First-principles data

Within PBEsol ΔSCF on r2SCAN+rVV10 geometries, a surface Hf atom (bonded to 6 O, and to C of the adsorbate; 2.0 Å below the adsorbate-free surface's top heavy atom) beside intact adsorbed hexafluoroacetylacetone (enol) on HfO2(-111) (monoclinic, hydroxylated, 2.3 terminal OH + 2.3 bridging OH + 2.3 H2O per nm²) (coverage = 0.76/nm2) (remark: its lab check passed, but had no case like this; its calibration, in a metal, may not carry over; at best metastable, as a reacted form is lower; a bond of the surface opens; less sure for a transition metal in a compound) is found to have a Hf 4f7/2 core-level binding energy (CLBE, from the surface's pre-adsorption vacuum level, aligned to one measured peak) of 20.59 eV.